HSE06 without spin-orbit coupling, at 300 K run on cubic AlP, carriers: holes finished: hole density-of-states effective mass (HSE06, no SOC) = 2.32 mₑ